DFT results

Zn3AlAs3 (P6_3mc, No. 186)
functional: r²SCAN+rVV10
magnetization M: 0.00 μB per atom

VRu2B (P2_1/m, No. 11)
functional: DFT-r2SCAN
formation energy: -0.32 eV atom⁻¹